Formula  Space group  System  Method  Lattice parameter a [angstrom]  Lattice constant b [angstrom]  c-axis lattice parameter [angstrom]  Mass density [g cm⁻³]  Average nearest-neighbor distance ⟨dNN⟩ [angstrom]  Shortest In nearest-neighbour distance [angstrom]
Hf3InO  Cmcm  +3% biaxial strain in the (001) plane  r2SCAN  3.361  11.84  9.084  12.24  2.402  2.940